DFT results

alpha-quartz SiO2 in P3221 | non-SCC DFTB (tight binding) | total energy with respect to the P6422 structure: -3.51 meV/atom
CrSi2 in I4/mmm | PBEsol (remark: doubtful: it includes the strain energy of another functional's geometry) | total energy with respect to the P6422 structure: -13.71 meV/atom